According to r2SCAN on r2SCAN+rVV10 geometries, the adsorbed product of the step Ti(OiPr)4 → Ti(OiPr)3* + OiPr* on bare (-111) surface of monoclinic HfO2 (coverage 0.76 per nm²) (remark: the product may have lower forms) has a vacuum-level shift upon adsorption (vs. the adsorbate-free surface) of -1.05 eV.